Simulation summary

LiBa$_{3}$SbO$_{6}$ (R-3c) by r²SCAN -> quadrupole coupling size (Ba) 64.3 MHz, highest NQR line (Ba) 35.3 MHz, field gradient Vzz (Sb) -0.93 ×10²¹ V/m², field gradient's asymmetry (Sb) 0.00, quadrupole coupling size (Sb) 12.2 MHz, highest NQR line (Sb) 3.65 MHz
VRu$_{2}$Rh$_{5}$ (Fmm2) by r²SCAN -> quadrupole coupling size (Ru) 20.6 MHz, highest NQR line (Ru) 6.18 MHz
La2Cu15Zn2 (R-3m) by r²SCAN -> quadrupole coupling size (Zn) 5.37 MHz, highest NQR line (Zn) 1.61 MHz
MgPdPtCu (Pmmm) by r²SCAN -> quadrupole coupling size (Pd) 103 MHz, highest NQR line (Pd) 27.5 MHz, field gradient Vzz (Cu) 1.60 ×10²¹ V/m², field gradient's asymmetry (Cu) 0.93, quadrupole coupling size (Cu) 8.50 MHz, highest NQR line (Cu) 4.82 MHz